Simulation summary

Within PW91, Hf2C (space group P42/mnm) is found to have a near-Fermi-level density of states (DOS, window half-width ≈ 0.4 eV) of 0.576 states/eV per atom.
CsLuSeS (space group P2/m) (1/1 SL) was studied in PBEsol, where its hole conductivity effective mass (directional harmonic mean) equals 0.412 mₑ.
Within AM05, CsSnClIBr (space group Pmmm) (2/2 SL) is found to have a calculated VBM–CBM gap of 1.47 eV.
PtNiGe2 (space group Pmc21) was studied in PBE, where its near-Fermi-level density of states (DOS, window half-width ≈ 0.4 eV) equals 0.307 states/eV per atom.
Within r²SCAN+D3(BJ), 1T-SnSSe is found to have a Voigt–Reuss–Hill shear modulus of 21.15 GPa, an aggregate Young's modulus Y (VRH) of 52.48 GPa, an elastic tensor component C11 of 122.1 GPa, an elastic tensor component C12 of 32.74 GPa, an elastic tensor component C13 of 11.48 GPa and an elastic tensor component C33 of 28.18 GPa.
Within PBE, CuIr (space group P4/nmm) (2/2 SL) is found to have a θ_D^el of 355.0 K.
Within PBE+D3(BJ), ordered ZrBr1.5Cl1.5 (space group P-62m) is found to have an average volume per atom of 28.5 A^3/atom.
Within rev-vdW-DF2, a sheet of ZrTe2 (two layers, turned 180°, Te over Te) is found to have a near-Fermi-level density of states (DOS, window half-width ≈ 0.2 eV) of 0.301 states/eV per atom.
Within r2SCAN, ordered CdTe0.25S0.25Se0.5 (space group P3m1) (2/2 SL) is found to have an average volume per atom of 29.5 A^3/atom.
A sheet of NbOS was studied in MACE-MPA-0 (machine-learned potential) (remark: doubtful: it includes the strain energy of another functional's geometry), where its E_form equals -1.50 eV/atom.
Within PBE, SrZnNF (space group P4/nmm) is found to have an average electron effective mass of 0.27 mₑ.
Within PBE, MnFeCo2 (space group Immm) is found to have a calculated VBM–CBM gap of 0.00 eV.
Within r2SCAN, HfVO4 (space group Cmmm) (1/1 SL) is found to have a largest on-site spin moment of 1.021 μB.
SnSi2Ge3 (space group Imm2) was studied in PET-MAD-S 1.6 (machine-learned potential), where its E_form equals 0.04 eV/atom.
Within PBE+D3(BJ), HfSSe (space group P3m1) is found to have an average volume per atom of 22.9 A^3/atom.
Within PBEsol, hafnium mononitride (HfN) (space group P63/mmc) is found to have a near-Fermi-level density of states (DOS, window half-width ≈ 0.4 eV) of 0.259 states/eV per atom.
Within PBE+D3(BJ), a two-dimensional (2D) nanosheet of ordered In0.5Ga0.5Te (180°-twisted bilayer, Te-on-Te stacking) is found to have a unit-cell parameter a of 4.184 Å, a mean distance to the closest neighbouring atom of 2.696 Å, a thickness d from the bottommost to the topmost atom of 14.73 Å and a vertical separation of the two layer centers of 9.392 Å.
Within rev-vdW-DF2, a two-dimensional (2D) nanosheet of SnSTe (2L, θ = 180°, Te atop S) is found to have a calculated VBM–CBM gap of 0.00 eV.
HfSn3S8 (space group Cm) was studied in PBE+D3(BJ), where its average volume per atom equals 22.5 A^3/atom.
Within PBEsol+D3, a two-dimensional (2D) nanosheet of BiSbSeTe2 (2L, θ = 180°, Te atop Se) is found to have a calculated minimum direct band gap of 0.548 eV.
Within PBE+D3(BJ), a two-dimensional (2D) nanosheet of ordered In0.5Ga0.5Se (bilayer, 0° twist, Se atop Se) (remark: doubtful) is found to have an electron affinity of 4.63 eV.
Within GFN1-xTB (tight binding), ordered Sn0.125Ge0.125Si0.75 (space group P3m1) (2/2 SL) is found to have an average volume per atom of 23.3 A^3/atom.
Cu3RhN (space group Pm-3m) was studied in LDA, where its largest on-site spin moment equals 0.001 μB.
Within PBE+D3(BJ), a two-dimensional (2D) nanosheet of manganese disulfide (MnS2) (bilayer, 0° twist, S atop S) is found to have a near-Fermi-level density of states (DOS, window half-width ≈ 0.2 eV) of 0.328 states/eV per atom, a spin polarization around the Fermi energy of -20.71 %, a largest on-site spin moment of 2.658 μB and an adhesion energy between the two layers of 0.254 J m⁻².